First-principles data

SiH2Br2* → SiH2Br* + Br* on the Si-terminated Mo3Si(110) surface by harmonic transition-state theory on RPBE//rev-vdW-DF2 (remark: it probably has a faster way to split) → log10 k_fwd (s⁻¹) at 200 °C 9.9, log10 k_fwd (s⁻¹) at 300 °C 10.3, log10 k_fwd (s⁻¹) at 400 °C 10.7, log₁₀(k_−1/s⁻¹), reverse step, per site with θ = 1 for each reacting adsorbate, T = 300 °C 9.7, log10 of the fraction of gas-phase collisions with the surface that lead to reaction at 300 °C -0.2